Calculated properties

## NbYO4 (space group No. 119)
GGA-PBEsol results
cell parameter a: 3.992 Å
lattice constant c: 10.94 Å
density: 4.682 g/cm^3
mean NN distance: 2.007 Å
minimum distance from Y to its nearest neighbors: 2.142 Å
maximum first-shell bond length around yttrium: 2.142 Å
measured: NbYO4 (β-fergusonite, C2/c): density 5.57 g/cm³ (calculated from cell)

## AlLuLa2O6 (space group No. 6)
GGA-PBE results
remark: doubtful
hole effective mass m_h* harmonically averaged over directions: 2.232 mₑ

## chalcopyrite GaLiTe2
r²SCAN results
V/N: 30 A^3/atom

## ordered Sc0.75In0.25N (space group No. 221), (001) in-plane biaxial strain of -2.4%
CHGNet 0.3.0+D3(BJ) (machine-learned potential) results
V/N: 11 A^3/atom

## Hg3Pb2MgS6 (space group No. 123)
LAK results
calculated E_gap: 0.0 eV

## MnFeNi6 (space group P4/mmm), +1.6% biaxial strain in the (001) plane
WC results
total magnetic moment per atom: 1.2 μ_B/atom

## TiWS3Se (space group No. 156)
PBE+D3(BJ) results
density: 6.119 g/cm^3
mean NN distance: 2.444 Å
cell parameter a: 3.240 Å
lattice constant c: 24.29 Å
average of the 6 shortest interatomic distances from the Ti site: 2.464 Å

## tetragonal perovskite VPbO3, antiferromagnetic order between adjacent (001) planes
GGA-PBEsol results
cell parameter a: 3.759 Å
lattice constant c: 4.699 Å
density: 7.655 g/cm^3
mean NN distance: 1.931 Å
measured: VPbO3 (tetragonal perovskite, P4mm): a = 3.804, c = 4.677 Å (neutron powder diffraction)

## PtNbS2Se2 (space group P3m1)
r2SCAN+D3(BJ)-ATM results
density of states within about 0.2 eV of the Fermi energy: 0.601 states/eV per atom

## CuPt-type In0.5Ga0.5P, (10-10) in-plane biaxial strain of -1.2%
GFN1-xTB (tight binding) results
V/N: 24 A^3/atom

## ScSbSe3, nanosheet
GGA-PBEsol results
calculated E_gap: 1.1 eV

## Ta4GeC3 (space group No. 215), in the unit cell of Ti4GeC3
GGA-PBE results
density of states within about 0.2 eV of the Fermi energy: 0.373 states/eV per atom
stiffness matrix element C11: 287.1 GPa
stiffness matrix element C12: 182.5 GPa
stiffness matrix element C44: -30.36 GPa